Relaxed structures from a DFT study of these cases:
- an O vacancy with added N near the interface of SiO2 on Si(001) (model 2)
- an O vacancy near the interface of SiO2 on Si(001) (model 2)

They can include metastable forms and reference structures, such as a clean host or a free molecule. Learned potentials proposed many of the starting structures, and made any amorphous part.

A periodic cell (H6NO83Si167, net moment 1 μB), relaxed in r2SCAN:
257
Lattice="12.1738 0 0 0 12.1738 0 0.0833 -0.0539 29.9199" pbc="T T T"
H 12.098 8.177 0.059
Si 9.047 6.955 0.221
Si 7.017 10.752 0.543
Si 4.085 5.246 0.666
O 7.828 7.939 0.67
Si 0.919 0.413 0.813
O 8.576 5.58 0.936
H 3.51 1.235 1.109
Si 10.039 3.014 1.093
O 3.825 6.795 1.059
Si 11.141 7.76 1.099
O 2.025 11.426 1.145
Si 4.896 1.762 1.216
Si 12.175 4.104 1.222
Si 10.893 11.649 1.259
Si 7.291 8.848 1.945
O 2.958 9.102 1.888
Si 6.127 0.056 2.214
Si 8.708 4.593 2.238
Si 1.108 2.339 2.298
Si 4.715 3.76 2.371
Si 3.51 7.65 2.415
Si 9.895 1.154 2.48
Si 12.027 6.072 2.47
Si 10.969 9.662 2.469
Si 2.489 10.567 2.458
Si 6.712 4.277 3.542
Si 5.558 8.003 3.507
Si 7.903 0.669 3.64
Si 9.005 9.197 3.626
Si 4.329 11.501 3.616
Si 2.932 3.01 3.68
Si 1.767 6.681 3.709
Si 10.244 5.465 3.827
Si 0.609 10.231 3.831
Si 11.618 1.82 3.875
Si 6.099 6.132 4.903
Si 3.648 1.168 4.977
Si 7.278 2.482 4.999
Si 9.606 7.358 5.05
Si 4.907 9.716 5.016
Si 8.46 11.002 5.024
Si 2.361 4.842 5.053
Si 0.016 12.115 5.13
Si 10.939 3.662 5.163
Si 1.189 8.436 5.17
Si 4.257 5.485 6.313
Si 1.861 0.574 6.418
Si 5.453 1.834 6.358
Si 9.078 3.046 6.436
Si 7.823 6.715 6.414
Si 11.467 7.899 6.436
Si 3.068 9.101 6.403
Si 6.669 10.364 6.408
Si 10.303 11.554 6.409
Si 0.585 4.28 6.488
Si 6.055 0.011 7.746
Si 4.843 3.664 7.723
Si 3.641 7.279 7.746
Si 9.708 1.207 7.772
Si 1.216 2.408 7.774
Si 8.461 4.886 7.778
Si 12.107 6.1 7.819
Si 7.244 8.543 7.78
Si 10.9 9.741 7.784
Si 2.441 10.927 7.77
Si 7.885 0.588 9.111
Si 11.556 1.796 9.13
Si 3.027 3.049 9.125
Si 6.642 4.261 9.137
Si 1.794 6.731 9.124
Si 5.42 7.928 9.136
Si 9.075 9.138 9.136
Si 0.581 10.35 9.116
Si 4.239 11.577 9.123
Si 10.285 5.475 9.161
Si 3.619 1.207 10.498
Si 7.248 2.391 10.46
Si 10.918 3.621 10.477
Si 2.397 4.892 10.461
Si 6.04 6.114 10.489
Si 9.69 7.33 10.496
Si 1.176 8.553 10.507
Si 4.811 9.761 10.496
Si 8.502 10.966 10.507
Si 12.165 12.149 10.521
Si 9.081 2.958 11.798
Si 0.57 4.286 11.814
Si 4.205 5.509 11.84
Si 7.865 6.737 11.844
Si 6.643 10.388 11.82
Si 1.819 0.581 11.902
Si 5.441 1.792 11.858
Si 11.503 7.96 11.864
Si 2.976 9.202 11.883
Si 10.346 11.531 11.896
Si 8.442 4.811 13.06
Si 9.709 1.176 13.234
Si 1.216 2.471 13.156
Si 4.849 3.659 13.155
Si 12.061 6.101 13.162
Si 3.572 7.35 13.183
Si 7.279 8.617 13.182
Si 10.945 9.736 13.342
Si 6.007 12.138 13.26
Si 2.397 10.954 13.385
Si 10.194 5.419 14.437
Si 11.579 1.891 14.504
Si 3.055 3.043 14.516
Si 6.68 4.252 14.492
Si 1.683 6.782 14.501
Si 5.436 7.984 14.475
Si 7.854 0.535 14.581
Si 9.05 9.208 14.661
Si 0.561 10.367 14.816
Si 4.263 11.507 14.768
Si 2.533 4.991 15.71
Si 6.215 6.187 15.733
Si 9.191 7.106 15.723
Si 7.392 2.454 15.825
Si 10.974 3.715 15.865
Si 12.14 0.197 16.019
Si 3.676 1.294 15.976
Si 1.171 8.425 16.145
Si 4.903 9.583 16.136
Si 8.485 11.023 16.147
O 7.709 6.667 16.332
Si 4.191 6.055 17.025
O 10.223 7.202 16.961
Si 0.631 4.573 17.111
Si 10.09 0.327 17.228
Si 5.594 1.99 17.202
Si 9.332 2.634 17.174
Si 3.263 8.271 17.326
Si 1.811 0.896 17.352
Si 6.81 9.963 17.551
Si 11.702 7.379 17.654
N 0.414 6.007 17.939
O 5.409 3.371 18.046
H 2.187 11.924 18.219
O 6.026 0.857 18.279
Si 1.564 2.974 18.538
O 9.073 3.346 18.65
Si 4.35 4.421 18.678
O 10.458 10.071 18.79
O 3.076 8.553 18.94
O 3.009 3.571 19.019
Si 6.025 11.595 19.017
Si 10.593 8.552 19.34
Si 10.626 11.601 19.298
Si 7.479 8.412 19.359
O 6.505 7.091 19.473
O 9.059 7.987 19.46
O 4.531 11.347 19.608
O 12.15 11.85 19.831
O 0.657 2.909 19.875
O 4.98 4.983 20.055
Si 8.969 3.102 20.249
O 7.023 11.644 20.292
O 8.03 1.828 20.537
Si 3.09 8.321 20.545
Si 5.569 6.381 20.611
H 7.181 9.198 20.576
O 9.645 11.885 20.563
O 2.394 0.053 20.845
O 10.423 2.742 20.839
O 11.335 8.703 20.772
Si 8.199 0.293 21.017
O 8.359 4.378 21.038
O 4.32 7.351 20.972
Si 3.705 11.276 20.992
O 1.667 7.757 21.061
Si 0.814 -0.033 21.195
Si 11.98 2.73 21.223
O 3.282 9.748 21.266
Si 0.188 7.882 21.707
O 11.736 6.396 21.807
O 0.258 1.322 21.872
O 6.457 5.974 21.908
O 4.628 11.737 22.229
O 0.068 3.864 22.319
Si 7.416 4.73 22.319
O 0.659 10.956 22.254
H 8.083 0.167 22.471
O 6.593 3.39 22.734
Si 12.01 5.311 22.962
O 0.168 8.621 23.159
Si 0.071 10.196 23.534
O 8.273 5.16 23.628
O 1.173 5.783 23.717
Si 4.631 0.009 23.777
O 4.984 1.577 23.792
O 10.727 10.718 23.773
O 10.83 5.348 24.049
Si 6.147 2.637 24.098
O 3.166 11.902 24.406
O 5.734 11.4 24.645
Si 9.469 4.77 24.652
O 7.389 1.855 24.801
O 9.637 3.158 24.754
O 0.978 10.501 24.849
O 8.228 10.635 24.776
O 5.604 6.36 24.942
O 3.255 5.177 25.006
O 6.342 8.878 24.957
Si 9.754 11.078 25.016
O 5.545 3.748 25.095
O 9.707 0.52 25.229
Si 1.673 5.388 25.187
Si 8.884 1.902 25.437
Si 6.75 10.387 25.358
Si 4.765 5.09 25.493
Si 2.398 10.975 25.478
O 0.981 3.969 25.604
Si 6.056 7.596 25.878
O 3.315 9.7 25.874
O 9.225 5.427 26.114
O 1.313 6.605 26.201
O 10.33 10.161 26.214
O 2.911 2.454 26.585
O 7.387 7.222 26.715
O 0.45 1.548 26.813
Si 1.371 2.906 26.772
O 4.869 7.91 26.93
O 2.155 11.753 26.872
O 8.779 2.217 27.017
O 6.692 10.533 26.991
O 4.746 5.167 27.11
H 3.619 2.662 27.206
Si 8.283 6.011 27.291
Si 3.738 8.996 27.279
O 12.03 8.492 27.493
Si 1.106 7.423 27.587
Si 11.138 9.863 27.569
Si 0.907 0.224 27.665
O 7.31 4.804 27.79
O 2.437 8.293 27.931
O 12.015 11.199 27.852
O 5.421 2.922 28.086
O 1.109 3.692 28.145
Si 5.768 4.513 28.16
O 5.503 0.295 28.258
O 4.419 10.058 28.309
Si 5.835 10.869 28.355
O 9.278 0.146 28.494
Si 8.872 1.715 28.533
O 9.146 6.597 28.535
O 0.921 6.28 28.737
O 10.007 9.781 28.755
Si 5.856 1.674 29.04
O 1.27 0.74 29.163
O 7.451 1.818 29.292
Si 1.294 4.784 29.299
O 9.868 2.647 29.401
O 5.473 5.134 29.615
Si 9.388 11.086 29.579
O 2.868 4.703 29.746

A periodic cell (H6NO83Si167, net moment 1 μB), relaxed in r2SCAN:
257
Lattice="12.1738 0 0 0 12.1738 0 0.0833 -0.0539 29.9199" pbc="T T T"
H 12.086 8.159 0.059
Si 9.047 6.942 0.262
Si 7.022 10.736 0.544
Si 4.047 5.217 0.687
O 7.826 7.935 0.674
Si 0.921 0.401 0.833
O 8.562 5.583 0.991
H 3.514 1.2 1.131
Si 10.034 2.997 1.106
O 3.796 6.768 1.067
Si 11.147 7.743 1.115
O 2.029 11.409 1.145
Si 4.897 1.734 1.234
Si 12.169 4.082 1.233
Si 10.898 11.63 1.265
O 2.963 9.08 1.887
Si 7.294 8.837 1.955
Si 6.136 0.031 2.221
Si 1.115 2.322 2.31
Si 8.71 4.566 2.264
Si 4.711 3.733 2.381
Si 3.508 7.63 2.423
Si 9.905 1.132 2.489
Si 12.035 6.05 2.479
Si 10.979 9.645 2.476
Si 2.497 10.547 2.455
Si 6.713 4.242 3.549
Si 5.564 7.975 3.504
Si 7.918 0.636 3.643
Si 9.016 9.167 3.627
Si 4.34 11.47 3.617
Si 2.939 2.977 3.694
Si 1.775 6.653 3.719
Si 10.259 5.431 3.839
Si 0.626 10.202 3.832
Si 11.632 1.788 3.884
Si 6.109 6.102 4.897
Si 3.664 1.132 4.981
Si 7.291 2.447 4.998
Si 9.621 7.327 5.048
Si 4.92 9.685 5.018
Si 8.48 10.969 5.022
Si 2.375 4.813 5.059
Si 0.042 12.08 5.133
Si 10.96 3.628 5.168
Si 1.204 8.409 5.176
Si 4.275 5.454 6.311
Si 1.887 0.529 6.426
Si 5.474 1.794 6.356
Si 9.098 3.003 6.428
Si 7.838 6.675 6.401
Si 11.485 7.859 6.435
Si 3.087 9.066 6.409
Si 6.691 10.329 6.401
Si 10.33 11.504 6.401
Si 0.606 4.237 6.494
Si 9.738 1.157 7.75
Si 4.868 3.629 7.711
Si 3.67 7.245 7.749
Si 6.083 12.147 7.74
Si 1.243 2.364 7.775
Si 8.487 4.846 7.758
Si 12.13 6.06 7.814
Si 7.268 8.502 7.763
Si 10.925 9.694 7.786
Si 2.471 10.886 7.786
Si 7.926 0.537 9.089
Si 11.576 1.736 9.116
Si 3.062 2.999 9.114
Si 6.674 4.223 9.112
Si 10.307 5.429 9.147
Si 1.821 6.682 9.115
Si 5.459 7.896 9.13
Si 9.096 9.076 9.123
Si 0.606 10.297 9.123
Si 4.288 11.525 9.131
Si 7.292 2.35 10.416
Si 10.938 3.565 10.445
Si 2.442 4.843 10.443
Si 3.655 1.158 10.487
Si 6.102 6.081 10.463
Si 9.725 7.277 10.493
Si 1.22 8.496 10.506
Si 4.872 9.717 10.518
Si 8.513 10.901 10.481
Si 12.165 12.092 10.521
Si 5.508 1.735 11.813
Si 9.1 2.929 11.775
Si 0.601 4.211 11.761
Si 4.277 5.466 11.792
Si 1.843 0.507 11.868
Si 7.91 6.693 11.855
Si 11.546 7.902 11.855
Si 3.036 9.127 11.879
Si 6.709 10.333 11.866
Si 10.324 11.453 11.882
Si 1.232 2.395 13.102
Si 4.965 3.621 13.07
Si 8.515 4.78 13.079
Si 12.153 6.03 13.112
Si 9.62 1.102 13.177
Si 3.695 7.286 13.169
Si 7.395 8.566 13.239
Si 10.976 9.674 13.338
Si 6.009 12.1 13.268
Si 2.397 10.875 13.353
Si 3.162 2.973 14.346
Si 11.529 1.722 14.35
Si 10.302 5.395 14.426
Si 1.811 6.657 14.415
Si 6.743 4.23 14.5
Si 5.551 7.946 14.505
Si 7.792 0.541 14.648
Si 4.23 11.445 14.732
Si 9.178 9.103 14.766
Si 0.586 10.26 14.8
Si 2.656 4.847 15.598
Si 10.922 3.521 15.682
Si 6.423 6.179 15.766
Si 3.587 1.243 15.871
Si 9.497 7.011 15.936
Si 12.083 0.115 15.957
Si 7.248 2.465 15.962
Si 1.147 8.239 16.04
Si 4.873 9.55 16.11
Si 8.49 10.983 16.142
O 7.931 6.567 16.432
Si 0.803 3.926 16.699
Si 4.304 6.034 16.913
Si 1.532 1.46 17.005
Si 9.3 2.609 17.148
Si 10.064 0.306 17.208
Si 5.297 2.006 17.273
Si 11.633 6.959 17.282
Si 3.245 8.176 17.263
Si 6.759 10.012 17.521
N 0.303 5.506 17.707
O 4.592 3.167 18.189
O 5.824 0.9 18.336
H 1.723 1.201 18.455
O 9.162 3.406 18.604
Si 4.163 4.638 18.716
O 11.382 7.628 18.741
O 10.47 10.09 18.826
Si 1.089 4.559 18.859
O 3.05 8.409 18.887
Si 5.958 11.613 19.001
O 2.633 4.717 19.314
Si 10.6 11.641 19.296
Si 7.326 8.537 19.383
O 6.384 7.205 19.493
O 8.902 8.104 19.499
Si 10.426 8.643 19.523
O 4.518 11.166 19.597
O 12.102 11.923 19.853
O 5.116 4.971 19.982
O 0.266 4.09 20.136
Si 8.966 3.137 20.192
O 6.954 11.713 20.276
O 7.976 1.886 20.398
Si 2.982 8.228 20.496
O 9.574 11.918 20.527
Si 5.532 6.394 20.622
H 7.015 9.316 20.599
O 2.421 0.012 20.732
O 10.379 2.663 20.825
O 1.5 7.717 20.93
Si 8.142 0.375 20.958
O 8.382 4.421 20.991
O 4.187 7.242 20.99
O 11.125 8.818 20.965
Si 3.657 11.168 20.96
Si 0.861 0.204 21.097
O 3.14 9.663 21.217
Si 11.868 3.083 21.253
O 0.597 1.765 21.423
Si 0.115 7.997 21.74
O 6.464 6.007 21.897
O 11.622 6.548 22.01
O 4.553 11.595 22.23
Si 7.452 4.773 22.289
H 8.034 0.319 22.418
O 0.583 11.464 22.383
O 11.825 3.926 22.614
O 6.648 3.427 22.714
Si 11.891 5.443 23.147
O 0.378 8.899 23.065
Si 0.107 10.436 23.518
O 5.091 1.517 23.645
O 8.347 5.208 23.569
Si 4.655 -0.029 23.741
O 1.167 5.794 23.737
O 10.713 10.751 23.772
Si 6.18 2.626 24.043
O 10.814 5.575 24.329
O 3.211 11.991 24.455
O 5.737 11.343 24.618
Si 9.44 4.844 24.713
O 7.422 1.884 24.783
O 9.649 3.233 24.788
O 8.235 10.665 24.786
O 0.968 10.689 24.873
O 5.495 3.688 25.043
O 3.281 5.216 24.981
O 5.687 6.299 24.968
O 6.4 8.835 24.985
Si 9.758 11.118 25.022
O 9.727 0.565 25.22
Si 1.7 5.393 25.197
Si 8.907 1.948 25.439
Si 6.766 10.364 25.361
Si 4.782 5.054 25.482
Si 2.413 11.069 25.508
O 1.011 3.968 25.595
Si 6.039 7.57 25.906
O 3.269 9.745 25.87
O 9.064 5.442 26.156
O 1.332 6.598 26.22
O 10.34 10.208 26.221
O 2.923 2.505 26.59
O 0.456 1.551 26.821
Si 1.373 2.913 26.778
O 4.761 7.878 26.841
O 7.282 7.231 26.882
O 2.204 11.81 26.928
O 8.78 2.227 27.024
O 6.694 10.525 26.99
O 4.747 5.118 27.098
H 3.609 2.592 27.261
Si 3.695 9.002 27.255
Si 8.205 6.007 27.386
O 12.008 8.482 27.479
Si 1.091 7.423 27.595
Si 11.145 9.871 27.568
Si 0.916 0.238 27.691
O 7.282 4.765 27.881
O 2.401 8.321 27.939
O 12.051 11.187 27.864
O 5.384 2.882 28.11
O 1.072 3.7 28.141
Si 5.731 4.471 28.188
O 5.488 0.264 28.27
O 4.431 10.016 28.295
Si 5.837 10.84 28.357
O 9.288 0.145 28.496
Si 8.868 1.711 28.536
O 9.141 6.568 28.582
O 0.91 6.282 28.749
O 10.013 9.783 28.751
Si 5.846 1.638 29.056
O 1.256 0.762 29.189
O 7.441 1.795 29.285
Si 1.266 4.778 29.306
O 9.855 2.641 29.414
O 5.424 5.109 29.628
Si 9.392 11.081 29.58
O 2.835 4.675 29.762

A periodic cell (H6NO83Si167, charge +1), relaxed in r2SCAN:
257
Lattice="12.1738 0 0 0 12.1738 0 0.0833 -0.0539 29.9199" pbc="T T T"
H 12.129 8.179 0.061
Si 9.069 6.944 0.208
Si 7.033 10.742 0.543
Si 4.107 5.24 0.669
O 7.853 7.93 0.662
Si 0.937 0.407 0.819
O 8.603 5.573 0.934
H 3.527 1.224 1.132
Si 10.062 3.006 1.095
O 3.863 6.791 1.06
Si 11.165 7.752 1.089
O 2.046 11.419 1.14
Si 4.912 1.753 1.221
Si 0.025 4.091 1.22
Si 10.912 11.643 1.263
Si 7.316 8.836 1.938
O 2.985 9.094 1.886
Si 6.148 0.048 2.213
Si 8.733 4.588 2.234
Si 1.135 2.331 2.299
Si 4.738 3.753 2.372
Si 3.538 7.643 2.414
Si 9.92 1.147 2.484
Si 12.053 6.063 2.461
Si 10.991 9.65 2.463
Si 2.513 10.559 2.45
Si 6.738 4.269 3.536
Si 5.586 7.993 3.507
Si 7.927 0.659 3.635
Si 9.03 9.184 3.619
Si 4.353 11.491 3.612
Si 2.958 3 3.681
Si 1.792 6.67 3.703
Si 10.274 5.455 3.821
Si 0.634 10.217 3.823
Si 11.648 1.808 3.873
Si 6.126 6.12 4.9
Si 3.677 1.156 4.974
Si 7.308 2.475 4.989
Si 9.636 7.347 5.042
Si 4.935 9.708 5.014
Si 8.488 10.991 5.013
Si 2.39 4.832 5.051
Si 0.047 12.1 5.123
Si 10.974 3.65 5.154
Si 1.216 8.425 5.164
Si 5.486 1.825 6.347
Si 4.286 5.47 6.312
Si 1.891 0.556 6.412
Si 9.115 3.026 6.42
Si 7.855 6.703 6.405
Si 11.495 7.885 6.43
Si 3.096 9.089 6.398
Si 6.7 10.358 6.401
Si 10.332 11.536 6.396
Si 0.616 4.264 6.485
Si 6.096 0.011 7.737
Si 4.872 3.645 7.721
Si 3.674 7.269 7.74
Si 9.741 1.186 7.758
Si 1.245 2.388 7.768
Si 8.504 4.866 7.753
Si 12.138 6.085 7.811
Si 7.279 8.536 7.768
Si 10.928 9.728 7.777
Si 2.475 10.914 7.769
Si 7.927 0.573 9.109
Si 11.583 1.77 9.12
Si 3.053 3.015 9.125
Si 6.694 4.234 9.106
Si 10.317 5.457 9.149
Si 1.826 6.712 9.113
Si 5.459 7.921 9.121
Si 9.105 9.128 9.133
Si 0.608 10.335 9.108
Si 4.284 11.575 9.107
Si 2.432 4.868 10.445
Si 6.108 6.092 10.436
Si 3.641 1.173 10.511
Si 7.287 2.376 10.453
Si 10.94 3.594 10.459
Si 9.725 7.315 10.482
Si 1.215 8.538 10.49
Si 4.869 9.77 10.476
Si 8.533 10.952 10.517
Si 12.185 12.126 10.522
Si 5.481 1.766 11.844
Si 9.112 2.95 11.804
Si 0.594 4.243 11.787
Si 4.292 5.464 11.765
Si 7.903 6.728 11.828
Si 11.54 7.943 11.846
Si 3.03 9.209 11.832
Si 6.682 10.384 11.846
Si 1.83 0.525 11.919
Si 10.369 11.521 11.913
Si 3.733 7.354 13.031
Si 1.239 2.437 13.146
Si 4.907 3.638 13.123
Si 8.474 4.817 13.062
Si 12.119 6.078 13.122
Si 7.326 8.591 13.196
Si 9.711 1.168 13.25
Si 10.981 9.707 13.345
Si 6.01 12.13 13.284
Si 2.39 10.873 13.412
Si 1.896 6.706 14.253
Si 10.245 5.414 14.431
Si 11.602 1.851 14.5
Si 3.113 3.002 14.459
Si 6.721 4.237 14.495
Si 5.484 7.96 14.472
Si 7.849 0.534 14.616
Si 9.097 9.215 14.677
Si 4.231 11.496 14.773
Si 0.56 10.217 14.893
Si 2.654 4.983 15.585
Si 6.246 6.163 15.744
Si 9.191 7.091 15.731
Si 7.403 2.463 15.877
Si 11.008 3.717 15.854
Si 12.15 0.152 16.035
Si 3.653 1.298 15.977
Si 1.3 8.056 16.052
Si 4.862 9.565 16.098
Si 8.478 10.999 16.171
O 7.736 6.646 16.385
Si 0.658 4.948 16.802
N 0.259 6.753 16.877
Si 4.247 6.015 17.027
Si 10.106 0.284 17.247
Si 5.557 1.987 17.215
Si 9.374 2.626 17.215
Si 1.694 1.22 17.299
Si 10.859 7.07 17.335
Si 3.305 8.199 17.33
Si 6.726 9.961 17.528
O 5.23 3.29 18.125
O 6.052 0.86 18.267
Si 1.335 3.392 18.433
H 2.046 0.363 18.458
O 9.13 3.362 18.681
Si 4.25 4.423 18.717
O 10.614 7.337 18.883
O 3.083 8.508 18.928
O 10.355 9.943 18.858
O 2.797 3.775 19.048
Si 6.01 11.602 18.999
Si 10.617 11.507 19.3
O 6.279 7.075 19.534
Si 6.987 8.553 19.505
O 4.525 11.366 19.602
O 0.317 3.186 19.673
Si 10.095 8.627 19.756
O 12.149 11.675 19.825
O 8.531 8.43 20.044
O 4.875 4.917 20.117
O 7.066 11.598 20.231
Si 8.902 3.125 20.275
O 7.994 1.813 20.483
Si 2.983 8.319 20.54
H 6.239 9.301 20.535
O 9.657 11.889 20.555
Si 5.391 6.329 20.697
O 2.391 0.022 20.816
O 1.465 7.911 20.928
Si 8.196 0.288 20.988
O 10.304 2.818 21.004
O 8.208 4.404 20.982
O 4.091 7.242 21.047
O 11.049 8.767 21.026
Si 3.702 11.261 20.988
Si 0.811 -0.032 21.146
Si 11.904 2.839 21.137
O 3.276 9.729 21.247
O 0.292 1.414 21.618
O 11.7 6.447 21.847
Si 0.076 7.958 21.765
O 6.323 5.952 21.967
O 0.129 3.921 22.244
O 4.621 11.711 22.228
Si 7.34 4.732 22.329
O 0.641 11.086 22.329
H 8.059 0.171 22.439
O 6.583 3.363 22.759
Si 12.012 5.326 22.962
O 0.221 8.693 23.201
O 8.264 5.179 23.581
Si 0.072 10.267 23.584
O 1.161 5.812 23.725
Si 4.622 -0.01 23.779
O 4.963 1.559 23.784
O 10.712 10.737 23.794
O 10.821 5.294 24.03
Si 6.119 2.614 24.122
O 3.159 11.887 24.408
Si 9.438 4.763 24.627
O 5.728 11.385 24.642
O 9.572 3.151 24.735
O 7.347 1.824 24.838
O 8.218 10.622 24.778
O 0.959 10.553 24.909
O 3.25 5.2 25.001
O 5.617 6.339 24.963
O 6.33 8.865 24.956
Si 9.735 11.08 25.04
O 5.515 3.733 25.104
O 9.681 0.52 25.25
Si 1.669 5.402 25.192
Si 6.742 10.372 25.362
Si 8.849 1.897 25.454
Si 4.752 5.083 25.508
Si 2.403 10.99 25.513
O 0.976 3.979 25.595
Si 6.052 7.588 25.89
O 3.302 9.701 25.898
O 9.202 5.438 26.08
O 1.31 6.613 26.209
O 10.32 10.162 26.231
O 2.928 2.489 26.524
O 7.385 7.236 26.733
O 0.464 1.554 26.812
Si 1.385 2.913 26.755
O 4.858 7.9 26.933
O 2.19 11.782 26.904
O 8.775 2.227 27.03
O 6.687 10.519 26.992
O 4.729 5.153 27.124
H 3.62 2.601 27.185
Si 8.28 6.011 27.282
Si 3.735 8.989 27.297
O 12.034 8.494 27.5
Si 1.107 7.423 27.6
Si 11.148 9.867 27.576
Si 0.917 0.235 27.674
O 7.307 4.801 27.769
O 12.031 11.203 27.845
O 2.437 8.287 27.954
O 5.434 2.906 28.084
O 1.15 3.689 28.137
Si 5.771 4.499 28.158
O 5.516 0.285 28.265
O 4.426 10.047 28.325
Si 5.842 10.857 28.363
O 9.29 0.145 28.498
Si 8.88 1.714 28.542
O 9.16 6.578 28.523
O 0.921 6.271 28.742
O 10.025 9.783 28.769
Si 5.869 1.665 29.044
O 1.271 0.752 29.172
O 7.462 1.812 29.306
Si 1.314 4.777 29.297
O 9.883 2.642 29.406
O 5.493 5.116 29.617
Si 9.401 11.087 29.585
O 2.882 4.707 29.759
